DFT results

Sr2Cu4GeAs3 (C222), Hf substituting for Sr, 1 in 6 / r2SCAN / cell parameter a 5.961 Å / b 5.916 Å / unit cell dimension c 10.36 Å / avg. dopant–NN distance (16 neighbors) 3.283 Å / atomic volume change ΔΩ/Ω0 -1.248 %
Cd2Sn2PSb3 (C2) / r2SCAN / cell parameter a 14.05 Å / b 6.435 Å / unit cell dimension c 6.376 Å / conventional-cell β 116.2 degrees
Nb5Ir7 (Pmm2) / r2SCAN / cell parameter a 2.825 Å / b 13.70 Å / unit cell dimension c 4.828 Å
Mo₃Al₈ (C2/m), Si on the Al site (SiAl) (site 2 of 4), substituted fraction x = 1/24 / r2SCAN / cell parameter a 9.135 Å / b 3.637 Å / unit cell dimension c 10.01 Å / avg. dopant–NN distance (12 neighbors) 2.743 Å / atomic volume change ΔΩ/Ω0 -0.519 %
BaMn₂As₂ (I4/mmm), Sr on the Ba site (SrBa), substituted fraction x = 1/5 / PBEsol / cell parameter a 4.001 Å / unit cell dimension c 12.92 Å / avg. dopant–NN distance (20 neighbors) 3.660 Å / atomic volume change ΔΩ/Ω0 -1.238 %
InGa4AsSb4 (R3m) / r2SCAN / cell parameter a 4.333 Å / unit cell dimension c 53.25 Å / density 5.499 g/cm³ / mean nearest-neighbor separation 2.619 Å / minimum distance between any two atoms 2.463 Å
tetragonal SrTiO₃ (I4/mcm), Ru on the Sr site (RuSr), substituted fraction x = 1/8 / PBEsol / cell parameter a 5.445 Å / unit cell dimension c 7.830 Å / avg. dopant–NN distance (12 neighbors) 2.717 Å / atomic volume change ΔΩ/Ω0 -1.253 %
monoclinic CaGe₂O₅, Zn on the Ge site (ZnGe) (6-fold site), substituted fraction x = 1/8 / r2SCAN / cell parameter a 6.575 Å / b 8.842 Å / unit cell dimension c 7.074 Å / avg. dopant–NN distance (6 neighbors) 2.059 Å / atomic volume change ΔΩ/Ω0 2.934 %
Te (P3₁21) / r2SCAN / cell parameter a 4.606 Å / unit cell dimension c 5.911 Å [lab value: a = 4.45 Å (A8, 293 K)]
Ta2Ni5 (C2/c) / r2SCAN / cell parameter a 8.096 Å / b 10.94 Å / unit cell dimension c 5.015 Å
CoPtGe₂ (P2₁/m), Au on the Co site (AuCo), substituted fraction x = 1/8 / r2SCAN / cell parameter a 5.404 Å / b 3.616 Å / unit cell dimension c 6.105 Å / avg. dopant–NN distance (8 neighbors) 2.649 Å / atomic volume change ΔΩ/Ω0 2.172 %
Sc₅GaTe₄ (I4/m) / r2SCAN / cell parameter a 9.245 Å / unit cell dimension c 5.806 Å
RuWO₅ (Amm2) / r2SCAN / cell parameter a 3.736 Å / b 3.922 Å / unit cell dimension c 12.35 Å
La₆GeBi₂Te₃ (C2/m) / r2SCAN / cell parameter a 20.11 Å / b 4.600 Å / unit cell dimension c 9.268 Å
InSnBr₃ (R3̄) / PBEsol / cell parameter a 7.702 Å / unit cell dimension c 21.48 Å / density 4.273 g/cm³ / mean nearest-neighbor separation 2.962 Å / minimum distance between any two atoms 2.897 Å
Ta2Mo (I4/mmm) / r2SCAN / cell parameter a 3.230 Å / unit cell dimension c 9.840 Å / density 14.81 g/cm³ / mean nearest-neighbor separation 2.769 Å / minimum distance between any two atoms 2.769 Å